DFT results

According to r2SCAN shifted to the HSE06 gap, Na2Yb(CO3)2F (C2/c) has a refractive index at long wavelengths of 1.54, an electronic permittivity of 2.38, a refractive index at 589 nm of 1.56, a birefringence at long wavelengths of 0.064, a birefringence at 589 nm of 0.070 and a Abbe number of 47. According to DFT-r2SCAN, MnNi2Ge (Cmcm, #63) has an interband ε2 (0.5 eV) of 28, an interband ε2 (0.75 eV) of 29, an interband ε2 (1 eV) of 32, an interband ε2 (1.25 eV) of 26, an interband ε2 (1.5 eV) of 24 and an interband ε2 (2 eV) of 19. At the DFT-r2SCAN level, MgGeWO6 (P-31c) shows a quadrupole coupling size (O) of 2.72 MHz and a highest NQR line (O) of 0.740 MHz. At the DFT-r2SCAN level, ordered K1.5Na0.5CuH3 (P-3m1, #164) shows an energy above hull of 52 meV/atom, a cohesive energy of 2.30 eV/atom and a density of 2.17 g/cm³. According to r2SCAN+U, Ta2NiO6 (Pbcn, #60) has a shear modulus of 83.7 GPa, a Young's modulus of 216 GPa, a Poisson ratio of 0.29, a density of 8.50 g/cm³, a hydrostatic bulk modulus of 172 GPa and a universal anisotropy index of 0.19. According to DFT-HSE06, ordered RbI0.25Br0.75 (I4/mmm, #139) has a theoretical band gap of 5.2 eV. At the DFT-r2SCAN level, ZnHf2Sb3 (P-4m2, #115) shows a states at the Fermi level of 0.45 per eV per atom. At the DFT-r2SCAN level, NbTi3La3Ba2O15 (P3c1, #158) shows a distance to the next valence band of 0.00 eV. At the DFT-r2SCAN level, MgBe2As2 (P-3m1) shows an electrons per atom (filled shells, As 4s) of 1.4, a band centre from the valence band top (filled shells, As 4s) of -11.43 eV, an electrons per atom (filled shells, As 4p) of 4.1 and a band centre from the valence band top (filled shells, As 4p) of -3.48 eV. At the DFT-r2SCAN level, Zn2Au3Ca (Cmcm, #63) shows an interband ε2 (0.5 eV) of 82, an interband ε2 (0.75 eV) of 43, an interband ε2 (1 eV) of 30, an interband ε2 (1.25 eV) of 33, an interband ε2 (1.5 eV) of 30 and an interband ε2 (2 eV) of 17. According to DFT-r2SCAN, RuHf2Si2 (C2/m, #12) has a states at the Fermi level of 0.35 per eV per atom. At the DFT-r2SCAN level, ordered Mg0.7Zn0.3 (C2/m, #12) shows a plasma frequency of 6.85 eV, a rms Fermi velocity of 10.2 ×10⁵ m/s, a resistivity times mean free path of 11.2 ×10⁻¹⁶ Ω m², a lowest plasma frequency of 6.51 eV, a highest plasma frequency of 7.07 eV and a resistivity times mean free path along best axis of 10.6 ×10⁻¹⁶ Ω m².